Simulation summary

According to r2SCAN+rVV10, BrNi2Te4 (Cmcm, no. 63) has an E_f of -0.24 eV per atom.

At the PBEsol level, Sc5Si3(0001) (P63/mcm, no. 193) shows an electron work function of 2.78 eV.

At the r2SCAN level, Ga8RhSc2(100) (P4/mmm, no. 123) shows a surface energy σ of 1.16 J m-2.

According to r2SCAN, Mn4Co3 (I4/mmm) has a largest atom-resolved magnetic moment of 3.28 Bohr magnetons, a Js of 0.00 T, an abs((N_↑ − N_↓)/(N_↑ + N_↓)) at EF of 0.00 % and a FM stabilisation energy against the most favourable competing order of -80 meV per magnetic atom.

At the r2SCAN+rVV10 level, C2I5Sc4 (C2/m, no. 12) shows a total magnetic moment per atom of 0.00 μ_B/atom.

According to r2SCAN, Fe3N8Sr8 (C2/m, no. 12) has a shear modulus μ of 36 GPa and a Young's modulus of 92 GPa.

At the r2SCAN level, As2LiNi4 (P42/mnm, no. 136) shows a volume per atom of 13.0 Å3/atom.

At the r2SCAN+rVV10 level, PdTeSe (P3m1) shows an exfoliation energy of 40.7 meV/Å².

According to r2SCAN+rVV10, the aluminum interstitial (Al_i) in Cd5SeTe4 (P3m1, no. 156) (remark: with one Cd atom pushed out of its site) has an excess volume of the cell with one added Al atom over the pristine cell of 22.1 Å³.

At the r2SCAN+U level, a neutral manganese vacancy defect (Vac_Mn) in F6Mn2Pb (P-31m, no. 162) (Mn-rich) shows a formation energy of 4.61 eV.

At the HSE06 level, Ag2F6Se (P42/mnm, no. 136) shows a computed band gap Eg of 4.13 eV.

According to r2SCAN, Nb2Pt(100) (P42/mnm, no. 136) has a surface energy σ of 2.58 J m-2.